Simulation summary

formula  system  theory  remark  distance from F to the nearest host atom [Å]  coordination number of F
additional F atom in a-Ti₃₅Si₂₂N₄₃  mean over cells, at the highest saddle of the easiest endless path  r2SCAN meta-GGA  a learned potential made the glass  1.84  2.7